{"compound": "zinc-blende ZnS(110) surface with one H2S for every top-layer Zn, a third of them dissociated into SH and H", "system": "surface S atom (bonded to 2 H; donating 2 H bonds to S; 1.9 Å above the adsorbate-free surface's top heavy atom) beside reacted EtSH (bonded to the surface, from which H2S came loose), at a coverage of 0.82/nm²", "method": "r2SCAN on r2SCAN+rVV10 geometries", "remark": "the surface is metastable, as it has a lower form; other products may be lower", "Bader effective charge of sulfur in the ground state [e]": -0.08, "net Bader charge of the core-ionized sulfur atom, core-hole charge included [e]": -0.07}
{"compound": "HfO2 in the antipolar Pbca structure, dual-substituted on the cation sublattice with 9.38% Ga and 9.38% V", "system": "stress-free, Hf26Ga3V3O64 SQS supercell, one configuration", "method": "DFT (LDA)", "remark": "not checked against measurements", "minimum pseudocubic lattice parameter [angstrom]": 4.900, "length of the middle pseudocubic axis [angstrom]": 4.961, "length of the longest pseudocubic cell edge [angstrom]": 5.127}
{"compound": "a-InGaZnO (In:Ga:Zn = 10:1:1)", "system": "O atom (neighbours In at 2.09 Å (which has 5 O), In at 2.15 Å (5 O), In at 2.18 Å (6 O)), sample 1, generated by quenching, no defect introduced, smeared by 1 eV, energy axis anchored to the peak position measured for ZnO", "method": "r2SCAN with a full core hole", "remark": "not checked against measurements; a learned potential made the glass", "cross section at the 1st of 2 maxima in the O K-edge NEXAFS spectrum [Mb]": 1.14, "maximum cross-section σ_max of O K-edge absorption peak 2 of 2 [Mb]": 0.61}
{"compound": "Al3Ti", "space_group": "I4/mmm", "system": "free-standing 0.94 nm diameter [110] nanowire, D022 structure, 24 atoms per repeat, as Al18Ti6, 300 K, current along the wire", "method": "DFT-r2SCAN", "remark": "not checked against measurements; magnetic here, unlike the bulk, perhaps spuriously; another spin state competes", "Sharvin conductance [G₀]": 2.39, "specific ballistic conductance Gb/A [×10¹⁵ S/m²]": 0.267, "bulk-normalized ballistic conductance per area": 0.541, "(σ/τ)/(σ/τ)_bulk at equal constant τ": 0.381, "G↑/(G↑ + G↓) in the ballistic limit (↑ = majority spin) [%]": 35}
{"compound": "am-In2O3", "system": "In atom (bonded to 6 O; 2.72 Å from the defect) at interstitial H (charge +1; as a hydroxyl; nearest metals In at 2.4 Å, In at 2.7 Å, In at 2.8 Å, In at 2.9 Å and In at 3.7 Å)", "method": "LAK on r2SCAN geometries", "remark": "such values missed their lab check, which had only other elements; a learned potential made the glass", "C_Q (e²qQ/h) of ¹¹⁵In [MHz]": -150}
{"compound": "α-cristobalite SiO2(101) with 2.4 OSiMe3 and 2.4 OH per nm²", "system": "C atom (in a molecule with no bond to the surface; bonded to 2 H, N and C; one of 4 alike) of intact adsorbed Hf(NEtMe)4, coverage 0.61 per nm²", "method": "PBEsol ΔSCF on r2SCAN+rVV10 geometries", "remark": "not checked against measurements; one of several forms of this termination", "C 1s CLS relative to C bonded to 2 H, one N and one C in an isolated Hf(NEtMe)4 molecule [eV]": -0.68}
{"compound": "ordered Hf0.5Zr0.5O2", "space_group": "Pc", "system": "Ti on the Hf site (TiHf), overall spin moment 1 μB when the defect charge is +1, 0 μB when it is 0", "method": "DFT-HSE06", "remark": "the same atoms are lower as another defect; such barriers missed their lab check, and real ones can be far lower", "classical barrier for electron capture at charge state +1 (configuration-coordinate diagram) [eV]": 1.78}
{"compound": "otherwise H-covered Si(111)", "system": "band of the twist of SiH2 bonded to Cl and Si (one mode per cell) at the reacting site after the step SiH2Cl2(g) → SiH2Cl* + Cl* (at two neighbouring top atoms (bare Si and bare Si)), 1.2 nm² cell", "method": "r2SCAN+rVV10", "remark": "the product may have lower forms", "harmonic frequency [1/cm]": 696, "vibrational wavenumber in the harmonic approximation with hydrogen exchanged for deuterium [1/cm]": 500}
{"compound": "C–SiH bond scission in cyclo[CH(SiH)CHCHCHCH]* giving (Cp)* + SiH* on Si/Ti-terminated C54-TiSi2(131) (lattice axes a < b < c)", "method": "rev-vdW-DF2", "remark": "this method missed its lab check", "ETS − EIS, with the adsorbed reactant as initial state [eV]": 0.10}
{"compound": "gaseous BBr3(NHMe2)", "system": "name: tribromo(dimethylamine)boron", "method": "binary-encounter-Bethe (BEB) theory on G0W0 levels//ωB97X-D3(BJ)", "remark": "not checked against measurements", "Maxwellian electron-impact ionization rate coefficient at Te = 2 eV [m³/s]": 9e-16, "Maxwellian electron-impact ionization rate coefficient at Te = 3 eV [m³/s]": 6.8e-15, "Maxwellian electron-impact ionization rate coefficient at Te = 5 eV [m³/s]": 4e-14, "Maxwellian electron-impact ionization rate coefficient at Te = 10 eV [m³/s]": 1.9e-13}
{"compound": "sixth intermediate in the aqueous cleavage of the Si-N bond of Si(OSiH3)(NH2)2-NHSiH3 (a cluster model of silicon oxynitride) by H3PO4 with H3O⁺", "system": "3 further explicit waters, etchant at 1 mol/L, its parts already together, associative path; at this point: adduct", "method": "B3LYP-D4/C-PCM", "Si–N distance to the leaving group [angstrom]": 1.959}
{"compound": "CZr", "space_group": "Fm-3m", "system": "Ag in solid solution, chemical potentials bounded by the elemental phases or spontaneous vacancy formation, competing compounds not considered", "method": "DFT-r2SCAN", "remark": "this method missed its lab check; this route is in doubt", "equilibrium activation energy for diffusion by the Zr vacancy mechanism, relative to its most stable site (Zr-rich limit) [eV]": 11.66, "equilibrium Ea for Zr-vacancy-assisted diffusion from the ground-state site, C-rich [eV]": 8.23}
{"compound": "Ir(111) with a quarter monolayer of O adsorbed at fcc hollows in a (2×2) pattern", "system": "Si atom (bonded to C and 3 Cl) of intact adsorbed SiMeCl3, at a coverage of 0.98/nm²", "method": "RPBE ΔSCF on r2SCAN+rVV10 geometries", "remark": "its lab check passed, but had no case like this; at best metastable, as a reacted form is lower", "EB(Si 2p3/2) (EF = 0, calibrated to one experimental line) [eV]": 102.41}
{"compound": "wurtzite AlN", "system": "Ni interstitial (Ni_i), q = +1, 1 unpaired spin, defect density 1e20 cm⁻³, without phonon-carrier scattering", "method": "PBEsol (partly with r2SCAN force constants) + T-matrix and Boltzmann transport", "remark": "the same calculation in r2SCAN missed its lab check on dopants that give free carriers; the defect's scattering is probably a little low; leaves out scattering by the defect's spin or reorientation; sensitive to a small gap between the defect's levels", "mean phonon scattering rate at 2 THz due solely to defect-induced IFC changes [ns⁻¹]": 2.3, "mean phonon scattering rate at 3 THz due solely to defect-induced IFC changes [ns⁻¹]": 22, "mean phonon scattering rate at 4 THz due solely to defect-induced IFC changes [ns⁻¹]": 140, "mean phonon scattering rate at 6 THz due solely to defect-induced IFC changes [ns⁻¹]": 110, "mean phonon scattering rate at 8 THz due solely to defect-induced IFC changes [ns⁻¹]": 120, "mean phonon scattering rate at 12 THz due solely to defect-induced IFC changes [ns⁻¹]": 170}
{"compound": "monoclinic (P21/c) Hf0.5Zr0.5O2 with Ba on 3.12% of the cation sites and Ta on 6.25% of the cation sites", "system": "stress-free, one quasi-random Zr15Hf14Ta2BaO64 cell", "method": "r2SCAN+rVV10", "remark": "not checked against measurements", "ΔE vs. Pca2_1 [meV per formula unit]": -32.0}
{"compound": "the product complex of the gas-phase protolysis Rh(EtCp)(chd) + CH3OH → Rh(CH3O)(chd) + EtCpH", "system": "singlet; EtCpH: 1-ethylcyclopentadiene, chd: 1,3-cyclohexadiene", "method": "ωB97M-V//ωB97X-D3(BJ)", "remark": "not checked against measurements", "relative enthalpy ΔH at 298 K (isolated reactants taken as zero) [kJ/mol]": 94.5}
{"compound": "wurtzite GaN", "system": "pair made of Fe on the Ga site and P on the N site (FeGa–PN), charge 0, spin 5/2, about C3v symmetry, nucleus: Ga with 4 N at 1.96 to 1.97 Å, 5.54 Å from the atom with the most spin", "method": "DD-PBE0 on HSE06 geometries", "e²qQ/h for ⁶⁹Ga [MHz]": 5.20, "net unpaired spin inside the atomic Voronoi polyhedron [electrons]": 0.004}
{"compound": "clean InAs(110)", "system": "neutral Be atom on In's site, 1.57 nm² cell", "method": "HSE06-D3(BJ)//r2SCAN+rVV10", "remark": "r2SCAN+rVV10 missed its lab check; its electronic state is in doubt; may include the trapping of the dopant's carrier", "segregation energy from the sixth atomic layer to the top atomic layer, negative if favourable [eV]": -0.10, "segregation energy from the 6th to the 2nd atomic layer, negative if favorable [eV]": -0.19, "segregation energy from the sixth atomic layer to the third atomic layer, negative if favourable [eV]": -0.03, "ΔE_seg (L6 → L4), <0 favourable [eV]": -0.03}
{"compound": "gaseous Fe(CO)(NO)", "system": "name: carbonyl(nitrosyl)iron", "method": "binary-encounter-Bethe (BEB) theory on G0W0 levels//ωB97X-D3(BJ)", "remark": "not checked against measurements; spin-contaminated", "total electron-impact ionization cross section at 8 eV [Å²]": 0.0146, "total electron-impact ionization cross section at 10 eV [Å²]": 0.397, "total electron-impact ionization cross section at 12 eV [Å²]": 0.941, "total electron-impact ionization cross section at 15 eV [Å²]": 1.73, "total electron-impact ionization cross section at 20 eV [Å²]": 3.52, "total electron-impact ionization cross section at 30 eV [Å²]": 6.49}
{"compound": "the reaction MoBr4* + H* → MoBr3* + HBr* on Mo/N-terminated β-Mo2N(001)", "method": "RPBE//rev-vdW-DF2", "remark": "the program warned about an electronic state; close to its periodic image, so may depend on the cell's size; a much lower path may exist; the path's real top is probably higher; probably too high; only an estimate, as no saddle converged; a reactant or product has no intact minimum", "Ea relative to separately adsorbed reactants [eV]": 2.79}
{"compound": "TaC", "space_group": "Fm-3m", "system": "free-standing 1.16 nm thick (111) film, 9 atomic layers, both faces Ta-terminated, 300 K, current along [10-1]", "method": "PBEsol on rescaled r2SCAN geometries", "remark": "not checked against measurements", "ballistic-limit G/W [G₀/nm]": 6.15, "specific ballistic conductance Gb/A [×10¹⁵ S/m²]": 0.413, "bulk-normalized ballistic conductance per area": 0.382, "(σ/τ)/(σ/τ)_bulk at equal constant τ": 0.159}
{"compound": "the second intermediate in the aqueous cleavage of the Sn-O bond of SnF3-OSi(OH)3 (a cluster model of a silicate of Sn) by F⁻", "system": "3 further explicit waters, etchant at 1 mol/L, a path on which the metal first binds the new group; at this point: with the bond whole and a new group other than water on the metal", "method": "B3LYP-D4/C-PCM", "Sn–O distance to the leaving group [angstrom]": 2.199}
{"compound": "metathesis reaction ScBr3 + SiH(CH3)3 → ScHBr2 + SiBr(CH3)3 in the gas phase", "method": "collision-limit rate theory on PBE0-D3(BJ)//ωB97X-D3(BJ)", "remark": "not checked against measurements; no saddle was found, and the real rate may be far lower", "decadic logarithm of an upper limit on the reaction rate constant in cm³ per molecule per second at 100 °C in the high-pressure limit": -24.4, "decadic logarithm of an upper limit on the reaction rate constant in cm³ per molecule per second at 200 °C in the high-pressure limit": -21.0, "decadic logarithm of an upper limit on the reaction rate constant in cm³ per molecule per second at 300 °C in the high-pressure limit": -18.7, "decadic logarithm of an upper limit on the reaction rate constant in cm³ per molecule per second at 400 °C in the high-pressure limit": -17.1}
{"compound": "C-doped AlAs (F-43m, 3.4×10²⁰ cm⁻³, 1.56% of Al sites substituted)", "system": "periodic doping, neutral charge state, lattice vectors held at pristine r2SCAN values, -43m symmetry at the dopant", "method": "DFT-r2SCAN", "remark": "not checked against measurements", "mean C nearest-neighbour bond length [angstrom]": 2.175, "off-centre displacement of carbon [angstrom]": 0.00, "net magnetic moment per dopant [μ_B]": 0.65, "⟨dNN⟩ of the replaced atom in the pure host [angstrom]": 2.459}